## the gas-phase ligand exchange SiH3N(CH3)2 + Al(C2H5)3 → SiH2(CH2CH3)(N(CH3)2) + AlH(C2H5)2
ωB97X-D3(BJ) results
Δ_rS(298 K, 1 bar): 3.2 J/(mol K)
ZPE correction to ΔH_rxn: 0.3 kJ mol⁻¹